Computed values

1. NpPt15Al4 [Cmmm, No. 65]: r²SCAN density 17.66 g/cm³, energy above competing phases 41 meV/atom, cohesive energy 5.93 eV/atom, states at Fermi level 0.62 per eV per atom
2. BaCdS2 [Pnma, No. 62]: r²SCAN shear modulus 21 GPa, Young's modulus 52 GPa